DFT results

An ultrathin sheet of PbS was studied in DFT (PBE), where its electron affinity equals 2.82 eV.
Within HSE06 hybrid DFT, a sheet of MgPbO2 (remark: doubtful) is found to have an electron affinity of 1.82 eV.